DFT results

CdPbP2 in I-42d by r2SCAN meta-GGA → volumetric mass density 5.852 g/cc, avg. NN distance rNN 2.589 Å, lattice parameter along the a axis 6.015 Å, c-axis lattice parameter 11.97 Å, average distance from the Pb site to its 4 nearest neighbors 2.624 Å
Au3TaSe4 in P-43m by r2SCAN meta-GGA → volumetric mass density 8.038 g/cc, avg. NN distance rNN 2.534 Å, lattice parameter along the a axis 6.080 Å, average distance from the Ta site to its 4 nearest neighbors 2.499 Å
Ru6AlSi in P4/mmm by r2SCAN meta-GGA → volumetric mass density 10.18 g/cc, avg. NN distance rNN 2.648 Å, lattice parameter along the a axis 3.791 Å, c-axis lattice parameter 7.510 Å, average distance from the Ru site to its 12 nearest neighbors 2.672 Å
MgCdO2 in I-42d by r2SCAN meta-GGA → volumetric mass density 5.040 g/cc, avg. NN distance rNN 2.028 Å, lattice parameter along the a axis 4.865 Å, c-axis lattice parameter 9.392 Å, average distance from the O site to its 4 nearest neighbors 2.090 Å
ScTaO2 in R3m by DFT (PBEsol) → volumetric mass density 9.752 g/cc, avg. NN distance rNN 2.212 Å, lattice parameter along the a axis 2.889 Å, c-axis lattice parameter 18.22 Å, average distance from the O site to its 6 nearest neighbors 2.258 Å
Ti3ZnGa3Ge2 in P-62m by r2SCAN meta-GGA → volumetric mass density 6.685 g/cc, avg. NN distance rNN 2.534 Å, lattice parameter along the a axis 6.690 Å, c-axis lattice parameter 3.610 Å, average distance from the Ti site to its 11 nearest neighbors 2.833 Å
SnGe3 in Imm2 by r2SCAN meta-GGA → volumetric mass density 5.421 g/cc, avg. NN distance rNN 2.513 Å, lattice parameter along the a axis 4.163 Å, unit-cell edge length b 13.73 Å, c-axis lattice parameter 7.214 Å, average distance d_avg from Ge to the 4 nearest atoms 2.534 Å
ZnSn3O4 in Pmm2 by r2SCAN+rVV10 → volumetric mass density 5.957 g/cc, avg. NN distance rNN 2.097 Å, lattice parameter along the a axis 3.774 Å, unit-cell edge length b 7.614 Å, c-axis lattice parameter 4.711 Å, average distance from the Zn site to its 4 nearest neighbors 1.999 Å
Ba6In2ON in Fm-3m by r2SCAN meta-GGA → volumetric mass density 5.283 g/cc, avg. NN distance rNN 2.988 Å, lattice parameter along the a axis 11.09 Å, average distance d_avg from O to the 6 nearest atoms 2.793 Å, average distance d_avg from N to the 6 nearest atoms 2.750 Å
ZnHg2Te3 in I-4m2 by r2SCAN meta-GGA → volumetric mass density 7.114 g/cc, avg. NN distance rNN 2.754 Å, lattice parameter along the a axis 4.526 Å, c-axis lattice parameter 19.35 Å, average distance from the Zn site to its 4 nearest neighbors 2.679 Å
ZrTi3B4 in Pmm2 by r2SCAN meta-GGA → volumetric mass density 5.076 g/cc, avg. NN distance rNN 2.111 Å, lattice parameter along the a axis 3.096 Å, unit-cell edge length b 3.348 Å, c-axis lattice parameter 8.776 Å, Ti-site bond distance averaged over the first neighbor shell 2.393 Å
La2TaNb3Ru6 in I4mm by r2SCAN meta-GGA → volumetric mass density 10.29 g/cc, avg. NN distance rNN 2.721 Å, lattice parameter along the a axis 4.465 Å, c-axis lattice parameter 21.76 Å, average distance d_avg from Nb to the 8 nearest atoms 2.701 Å, average distance d_avg from Ta to the 8 nearest atoms 2.699 Å
Mg5HgO6 in P2/m by r2SCAN meta-GGA → volumetric mass density 5.662 g/cc, avg. NN distance rNN 2.111 Å, lattice parameter along the a axis 5.313 Å, unit-cell edge length b 3.050 Å, c-axis lattice parameter 7.567 Å, cell angle beta (conventional cell) 90.43 deg
germanium diselenide in Pbcn by DFT (PBEsol) → volumetric mass density 5.623 g/cc, avg. NN distance rNN 2.523 Å, lattice parameter along the a axis 5.693 Å, unit-cell edge length b 6.676 Å, c-axis lattice parameter 7.165 Å, average distance from the Se site to its 3 nearest neighbors 2.642 Å [experiment: GeSe2 (layered, α-GeS2 type, P21/c): density = 4.39 g/cm³]
AgNaCdSiS4 in I-4 by r2SCAN meta-GGA → volumetric mass density 3.584 g/cc, avg. NN distance rNN 2.313 Å, lattice parameter along the a axis 5.516 Å, c-axis lattice parameter 12.17 Å, average distance from the Na site to its 4 nearest neighbors 2.674 Å
Eu2FeH6 in Fm-3m, (001)-plane biaxial strain: +0.5% by DFT (PBEsol) → volumetric mass density 6.677 g/cc, avg. NN distance rNN 1.818 Å, shortest Fe–neighbor distance in the first coordination shell 1.615 Å, distance from iron to the furthest atom in its first coordination sphere 1.616 Å, strain along the (001) plane normal -0.276 %
MgHfPtZn in F-43m, (001)-plane biaxial strain: -0.75% by r2SCAN meta-GGA → volumetric mass density 11.44 g/cc, avg. NN distance rNN 2.795 Å, shortest Hf–neighbor distance in the first coordination shell 2.795 Å, distance from hafnium to the furthest atom in its first coordination sphere 2.795 Å, strain along the (001) plane normal 1.147 %
CsTlZrBr6 in R3 by r2SCAN+rVV10 → volumetric mass density 5.034 g/cc, avg. NN distance rNN 2.840 Å, lattice parameter along the a axis 7.515 Å, c-axis lattice parameter 18.37 Å, average distance d_avg from Tl to the 9 nearest atoms 3.682 Å, average distance d_avg from Cs to the 9 nearest atoms 3.720 Å
sodium lanthanum titanate in C2/m by HSE06 hybrid DFT → volumetric mass density 3.688 g/cc, avg. NN distance rNN 1.940 Å, lattice parameter along the a axis 10.83 Å, unit-cell edge length b 5.401 Å, c-axis lattice parameter 5.834 Å, cell angle beta (conventional cell) 111.1 deg
MgIn2GeN4 in I-42m by r2SCAN meta-GGA → volumetric mass density 5.840 g/cc, avg. NN distance rNN 1.976 Å, lattice parameter along the a axis 4.838 Å, c-axis lattice parameter 9.294 Å, average distance from the Mg site to its 4 nearest neighbors 2.119 Å
Cr8N in Fm-3m by r2SCAN meta-GGA → volumetric mass density 7.216 g/cc, avg. NN distance rNN 2.040 Å, lattice parameter along the a axis 7.342 Å, Cr-site bond distance averaged over the first neighbor shell 2.453 Å
In5P4As in I-4m2 by r2SCAN meta-GGA → volumetric mass density 4.886 g/cc, avg. NN distance rNN 2.569 Å, lattice parameter along the a axis 4.206 Å, c-axis lattice parameter 29.70 Å, average distance from the In site to its 4 nearest neighbors 2.575 Å
CsNaPtH2 in R3m by HSE06 hybrid DFT → volumetric mass density 4.144 g/cc, avg. NN distance rNN 2.153 Å, lattice parameter along the a axis 4.888 Å, average distance from the Na site to its 7 nearest neighbors 3.057 Å
MgZn5Se6 in Pmm2 by r2SCAN meta-GGA → volumetric mass density 4.899 g/cc, avg. NN distance rNN 2.462 Å, lattice parameter along the a axis 4.035 Å, unit-cell edge length b 12.13 Å, c-axis lattice parameter 5.711 Å, average distance from the Se site to its 4 nearest neighbors 2.474 Å